DFT results

Compound & Symmetry & Case & Theory & Remark & Result \\
\hline
hydroxylated (0001) surface of wurtzite ZnO with 5.6 bridging OH groups per nm² & - & B atom (in B2H6; bonded to 3 H, and to O of the surface) of reacted B2H6 (rearranged), adsorbed at a surface density of 0.92 × 10¹⁴ per cm² & HSE06 ΔSCF on r2SCAN+rVV10 geometries & not checked against measurements; the slab has an unscreened polarization field; other products may be lower & B 1s binding energy shift relative to B bonded to 4 H and B in gas-phase B2H6 -3.14 eV \\
4H-carborundum & - & Mg-on-Si substitution adjacent to a B-on-C substitution, 4H polytype, charge -1, on the C site with 4 Si at 1.89 Å and the Si site with 4 C at 1.89 to 1.90 Å, atom: B with 3 Si at 1.91 to 1.92 Å and 1 Mg at 2.31 Å, part of the defect & r2SCAN ΔSCF & such values missed their lab check, which had only other elements; less sure, as charge may have moved towards the hole & B 1s XPS chemical shift vs. B on the Si site (q = -1) -2.22 eV; final-state relaxation contribution to the B 1s BE shift (reference: B on the Si sublattice at charge -1) -0.80 eV \\
zinc-blende GaAs & F-43m & B on Ga's site next to Cu on Ga's site, charge -2, atom: B with 4 As at 2.14 to 2.18 Å, part of the defect & r2SCAN ΔSCF & such values missed their lab check, which had only other elements; one k-point can split like atoms by about 0.3 eV & B 1s XPS chemical shift vs. B on the Ga site (q = 0) -0.60 eV; B 1s initial-state CLS vs. B_Ga (q = 0) -0.60 eV; final-state relaxation contribution to the B 1s BE shift (reference: B on the Ga sublattice at charge 0) 0.00 eV \\
alpha-quartz SiO2 & P3221 & B on Si's site next to interstitial K, charge 0, atom: B with 4 O at 1.43 to 1.53 Å, part of the defect & PBEsol ΔSCF on r2SCAN geometries & such values missed their lab check, which had only other elements & B 1s XPS chemical shift vs. B on the Si site (q = -1) 1.11 eV \\